First-principles data

Q: What does r2SCAN+rVV10 give for Cd₃PI₂Br (space group Pm)?
A: The second-order elastic constant C46 is 0.1 GPa.

Q: What does r2SCAN+rVV10 give for SnGe2As3 (space group C2/m)?
A: The second-order elastic constant C11 is 43.5 GPa, the second-order elastic constant C12 is 32.1 GPa, the second-order elastic constant C13 is 15.3 GPa, the second-order elastic constant C22 is 121 GPa, the second-order elastic constant C23 is 11.6 GPa and the second-order elastic constant C33 is 98.0 GPa.

Task: estimate the r2SCAN meta-GGA result for Ni10SnP3 (space group P-3m1).
Answer: second-order elastic constant C11 292 GPa, second-order elastic constant C12 168 GPa, second-order elastic constant C13 168 GPa, second-order elastic constant C33 268 GPa, second-order elastic constant C44 61.3 GPa and second-order elastic constant C14 11.1 GPa

Q: What does r2SCAN meta-GGA give for SrCaSn(PO₄)₂ (space group P2₁/m)?
A: The second-order elastic constant C46 is -0.5 GPa.

Q: What does r2SCAN meta-GGA give for Hf2NbPd (space group P4/mmm)?
A: The second-order elastic constant C11 is 180 GPa, the second-order elastic constant C12 is 160 GPa, the second-order elastic constant C13 is 116 GPa, the second-order elastic constant C33 is 192 GPa, the second-order elastic constant C44 is 66.3 GPa and the second-order elastic constant C66 is 68.4 GPa.

Q: What does r2SCAN meta-GGA give for Sr2ScNbO6 (space group P21/c)?
A: The second-order elastic constant C46 is 0.8 GPa.

Task: estimate the r2SCAN+U result for Li3FeO4 (space group P2/c).
Answer: second-order elastic constant C11 196 GPa, second-order elastic constant C12 41.7 GPa, second-order elastic constant C13 46.2 GPa, second-order elastic constant C22 217 GPa, second-order elastic constant C23 46.9 GPa and second-order elastic constant C33 248 GPa

Q: What does r2SCAN+rVV10 give for C₆H₅BrN₂ (space group P2₁/c)?
A: The second-order elastic constant C46 is 3.0 GPa.

Task: estimate the r2SCAN+U result for KCr₄O₈ (space group I4/m).
Answer: second-order elastic constant C11 196 GPa, second-order elastic constant C12 156 GPa, second-order elastic constant C13 86.0 GPa, second-order elastic constant C33 377 GPa, second-order elastic constant C44 76.0 GPa and second-order elastic constant C66 44.2 GPa

Q: What does r2SCAN meta-GGA give for Ba₂Zn₃Al₅ (space group P-4m2)?
A: The second-order elastic constant C11 is 95.5 GPa, the second-order elastic constant C12 is 23.2 GPa, the second-order elastic constant C13 is 39.3 GPa, the second-order elastic constant C33 is 81.3 GPa, the second-order elastic constant C44 is 41.7 GPa and the second-order elastic constant C66 is 28.7 GPa.

Q: What does r2SCAN meta-GGA give for In₂Ta₃S₆ (space group R32)?
A: The second-order elastic constant C11 is 153 GPa, the second-order elastic constant C12 is 38.0 GPa, the second-order elastic constant C13 is 6.4 GPa, the second-order elastic constant C33 is 21.4 GPa, the second-order elastic constant C44 is 11.8 GPa and the second-order elastic constant C14 is 0.5 GPa.

Q: What does r2SCAN meta-GGA give for BiSc₆S₄ (space group Cmcm)?
A: The second-order elastic constant C44 is 36.1 GPa, the second-order elastic constant C55 is 49.2 GPa and the second-order elastic constant C66 is 69.9 GPa.

Q: What does r2SCAN meta-GGA give for BaOsO₃ (space group Pm-3m)?
A: The second-order elastic constant C11 is 368 GPa, the second-order elastic constant C12 is 110 GPa and the second-order elastic constant C44 is 83.7 GPa.

Q: What does r2SCAN meta-GGA give for CaNbSi₂O₇ (space group C2)?
A: The second-order elastic constant C44 is 75.2 GPa, the second-order elastic constant C55 is 95.3 GPa, the second-order elastic constant C66 is 65.9 GPa, the second-order elastic constant C15 is -21.5 GPa, the second-order elastic constant C25 is 39.3 GPa and the second-order elastic constant C35 is 8.8 GPa.

Q: What does r2SCAN meta-GGA give for Sr3Zn4Al2 (space group C2/m)?
A: The second-order elastic constant C11 is 54.0 GPa, the second-order elastic constant C12 is 35.7 GPa, the second-order elastic constant C13 is 19.3 GPa, the second-order elastic constant C22 is 80.5 GPa, the second-order elastic constant C23 is 26.0 GPa and the second-order elastic constant C33 is 63.7 GPa.

Task: estimate the r2SCAN+rVV10 result for C11H15ClN4 (space group P21).
Answer: second-order elastic constant C46 -0.3 GPa

Task: estimate the r2SCAN meta-GGA result for Ag₃Au₃Al₂ (space group Pmmm) (remark: elastically unstable).
Answer: second-order elastic constant C44 58.1 GPa, second-order elastic constant C55 61.3 GPa and second-order elastic constant C66 -2.6 GPa

Q: What does r2SCAN meta-GGA give for Sr₅Ga₂N₄ (space group Cmce)?
A: The second-order elastic constant C44 is 39.3 GPa, the second-order elastic constant C55 is 27.5 GPa and the second-order elastic constant C66 is 33.0 GPa.

Q: What does r2SCAN meta-GGA give for SrTi(PO4)2 (space group C2/m)?
A: The second-order elastic constant C44 is 60.6 GPa, the second-order elastic constant C55 is 43.6 GPa, the second-order elastic constant C66 is 58.6 GPa, the second-order elastic constant C15 is -18.6 GPa, the second-order elastic constant C25 is -22.3 GPa and the second-order elastic constant C35 is -9.6 GPa.

Q: What does r2SCAN meta-GGA give for Sr₂Co₂As₂N (space group C2/m)?
A: The second-order elastic constant C44 is 44.2 GPa, the second-order elastic constant C55 is 39.3 GPa, the second-order elastic constant C66 is 37.2 GPa, the second-order elastic constant C15 is -1.9 GPa, the second-order elastic constant C25 is 14.9 GPa and the second-order elastic constant C35 is -12.6 GPa.

Task: estimate the r2SCAN+rVV10 result for C₈H₂₂I₆N₂ (space group P-1).
Answer: second-order elastic constant C11 24.0 GPa, second-order elastic constant C12 7.8 GPa, second-order elastic constant C13 19.8 GPa, second-order elastic constant C22 17.5 GPa, second-order elastic constant C23 6.1 GPa and second-order elastic constant C33 25.2 GPa

Q: What does r2SCAN meta-GGA give for calcium selenite (CaSeO₃) (space group P2₁/c)?
A: The second-order elastic constant C44 is 41.1 GPa, the second-order elastic constant C55 is 21.6 GPa, the second-order elastic constant C66 is 32.2 GPa, the second-order elastic constant C15 is -7.9 GPa, the second-order elastic constant C25 is -6.7 GPa and the second-order elastic constant C35 is -0.4 GPa.

Q: What does r2SCAN meta-GGA give for FePd₂Au₃ (space group P-1)?
A: The second-order elastic constant C44 is 56.1 GPa, the second-order elastic constant C55 is 37.6 GPa, the second-order elastic constant C66 is 33.3 GPa, the second-order elastic constant C14 is -8.1 GPa, the second-order elastic constant C15 is 7.8 GPa and the second-order elastic constant C16 is 9.4 GPa.

Task: estimate the r2SCAN meta-GGA result for Sr₃OsO₆ (space group P-1).
Answer: second-order elastic constant C24 -9.9 GPa, second-order elastic constant C25 -3.9 GPa, second-order elastic constant C26 22.5 GPa, second-order elastic constant C34 -0.2 GPa, second-order elastic constant C35 32.7 GPa and second-order elastic constant C36 3.4 GPa

Task: estimate the r2SCAN+rVV10 result for In₂CrZr₂Se₆ (space group C2/m).
Answer: second-order elastic constant C46 -3.8 GPa

Q: What does r2SCAN+U give for SrNiCr₂O₈ (space group R-3)?
A: The second-order elastic constant C15 is -1.2 GPa.

Task: estimate the r2SCAN meta-GGA result for ordered Ga₁.₅Al₀.₅O₃ (space group P-1).
Answer: second-order elastic constant C45 -0.2 GPa, second-order elastic constant C46 0.3 GPa and second-order elastic constant C56 -23.4 GPa

Q: What does r2SCAN meta-GGA give for Ni₆Zn₅Al (space group P2/m)?
A: The second-order elastic constant C11 is 310 GPa, the second-order elastic constant C12 is 129 GPa, the second-order elastic constant C13 is 73.5 GPa, the second-order elastic constant C22 is 268 GPa, the second-order elastic constant C23 is 118 GPa and the second-order elastic constant C33 is 321 GPa.

Q: What does r2SCAN+U give for manganese selenate (MnSeO₄) (space group Pnma)?
A: The second-order elastic constant C11 is 144 GPa, the second-order elastic constant C12 is 49.0 GPa, the second-order elastic constant C13 is 55.6 GPa, the second-order elastic constant C22 is 84.9 GPa, the second-order elastic constant C23 is 33.4 GPa and the second-order elastic constant C33 is 82.6 GPa.

Q: What does r2SCAN meta-GGA give for NiCuZn₄ (space group C2/m)?
A: The second-order elastic constant C44 is 97.6 GPa, the second-order elastic constant C55 is 64.8 GPa, the second-order elastic constant C66 is 96.8 GPa, the second-order elastic constant C15 is -33.6 GPa, the second-order elastic constant C25 is -6.1 GPa and the second-order elastic constant C35 is 35.4 GPa.

Q: What does r2SCAN meta-GGA give for MnFe₂Ge₃ (space group Cmmm)?
A: The second-order elastic constant C11 is 240 GPa, the second-order elastic constant C12 is 43.2 GPa, the second-order elastic constant C13 is 39.6 GPa, the second-order elastic constant C22 is 210 GPa, the second-order elastic constant C23 is 45.4 GPa and the second-order elastic constant C33 is 247 GPa.

Q: What does r2SCAN meta-GGA give for YZr₂Sn (space group Cmcm)?
A: The second-order elastic constant C44 is 48.0 GPa, the second-order elastic constant C55 is 74.7 GPa and the second-order elastic constant C66 is 49.0 GPa.